Calculated properties

formula & case & theory & remark & result \\
\hline
the reaction SiH* → H* + Si* on Mo(110) & - & RPBE//rev-vdW-DF2 & not checked against measurements & reaction energy (each species adsorbed separately) -0.27 eV \\
Ru(0001) whose terrace holds 6.0 Cl atoms per nm² & etch step *RuO2 + *Cl → RuO2Cl(g) (the Ru is an adatom, and takes Cl from the terrace), 1.01 nm² cell & RPBE//r2SCAN+rVV10 & not checked against measurements & reaction energy (to the adsorbed products, before desorption) 0.39 eV; reaction energy (to the adsorbed product in its lowest form found) -0.02 eV \\